[r²SCAN] AlSiO3 (P-31m): crystallographic density D_x = 3.03 g/cm³, energy above the convex hull of competing phases = 246 meV per atom, cohesive energy E_c = 6.13 eV atom⁻¹